DFT results

PET-MAD-S 1.6 (machine-learned potential) gives tetragonal ordered Ta₂.₅Nb₀.₅Si [P-4m2] (remark: doubtful: the cell and its end members may not have kept one structure) a mixing energy relative to Nb₃Si and Ta₃Si in the Pm-3n structure of 6.504 meV per atom. r2SCAN+D3(BJ)-ATM+SOC gives orthorhombic tantalum niobium silicide (Ta₂NbSi) [Ama2] (remark: doubtful: the cell and its end members may not have kept one structure) a mixing energy relative to Nb₃Si and Ta₃Si in the Pm-3n structure of 2.932 meV per atom.